## rhombohedral zirconium carbide (Zr5C4) (space group R-3m, No. 166), (10-11) face, 11.5 Å film
PET-OMAD-S (machine-learned potential) results
surface energy: 3.02 J/m2

## monoclinic GeSi7 (space group P2/c, No. 13)
CAM-B3LYP results
theoretical widest gap near the Fermi level: 3.715 eV
theoretical gap between filled and empty levels: 3.715 eV

## Co2Pt (space group I41/amd), (001) surface, 16.4 Å film
N12 results
work function: 4.76 eV

## cubic intermetallic SrCaAuAg (space group F-43m, No. 216), (1 1 0) face, 5.2 Å film
WC results
remark: doubtful: it includes the strain energy of another functional's geometry
surface energy: 0.53 J/m2